Computed values

Compound & Space group & Case & Method & Remark & Result \\
\hline
clean (111) facet of bixbyite-structured In2O3 & - & Cl atom (bonded to 2 In of the surface) of reacted SiCl4 (split into Cl3Si (on O) and Cl (on In)), coverage 0.56 per nm² & HSE06 ΔSCF on r²SCAN+rVV10 geometries & its lab check passed, but had no case like this; other products may be lower & Cl 2p3/2 BE (vs. E_vac of the adsorbate-free surface, one-point calibration to experiment) 203.32 eV \\
NbC & Fm-3m, no. 225 & Ge hopping between interstitial positions & PBEsol on r²SCAN geometries & not checked against measurements; the ideal crystal is unstable in this method & barrier to long-range 3D migration 3.73 eV; highest saddle-point energy along the Ge diffusion path relative to bulk Ge 11.22 eV; relative energy of the true interstitial configuration, referenced to the most stable configuration with the atom on a host site 1.33 eV; migration barrier for purely interstitial diffusion, without occupying a host lattice site 2.40 eV \\
the gas-phase ligand exchange SiF4 + SiCl(CH3)3 → SiClF3 + SiF(CH3)3 & - & - & ωB97M-V//ωB97X-D3(BJ) & not checked against measurements & ΔH_r(T = 298 K) 13.9 kJ mol⁻¹; free enthalpy of reaction Δ_rG at 100 °C and 1 bar 8.8 kJ mol⁻¹; free enthalpy of reaction Δ_rG at 200 °C and 1 bar 7.5 kJ mol⁻¹; free enthalpy of reaction Δ_rG at 300 °C and 1 bar 6.1 kJ mol⁻¹; free enthalpy of reaction Δ_rG at 400 °C and 1 bar 4.7 kJ mol⁻¹ \\
ZrN & Fm-3m, no. 225 & Fe diffusion via vacancies, on N's site, paired with a vacancy of N & PBEsol on r²SCAN geometries & the same calculation in r2SCAN missed its lab check & Q at fixed vacancy concentration 2.69 eV \\
bond scission step NiCl2* → NiCl* + Cl* on the Al/Ni-terminated (110) facet of NiAl decorated with Al adatoms at 12.8 nm⁻² & - & 0.94 nm² cell & harmonic transition-state theory on optB88-vdW//rev-vdW-DF2 & the same calculation in rev-vdW-DF2 missed its lab check on clean surfaces' barriers; it may split as it lands & log10 of the forward rate coefficient in s⁻¹ at 200 °C 6.3; log10 of the forward rate coefficient in s⁻¹ at 300 °C 7.4; log10 of the forward rate coefficient in s⁻¹ at 400 °C 8.2 \\
unsupported 2-cation-layer (010) slab cleaved from ferroelectric o-ZrO2 (Pca21) & - & polar axis c, bare & r²SCAN+rVV10 & this method missed its lab check; it may have no barrier to the lower form; only metastable & relative change in interlayer spacing from the bulk value for cation layers 1 and 2 (layer 1 at the surface, mean of the two faces) -8.4 % \\
(111) face of bare aluminum & - & ordered monolayer of C6H6O (R-OH → RO* + ½ H2, R = phenyl) & BEEF-vdW on rev-vdW-DF2 geometries & this kind of calculation missed its lab check & optimal packing density among 3.63, 4.15 and 4.84 (lowest energy per molecule) 4.15 molecules/nm² \\
parallel bilayer of Sb2Te3 in AbCaB AbCaB stacking & - & sites lettered from the bottom, anions in capitals & HSE06-D3(BJ) on r²SCAN+rVV10 geometries & not checked against measurements; sensitive to the layer spacing, which this method didn't relax & energy relative to AbCaB CaBcA stacking 69.11 meV per unit cell \\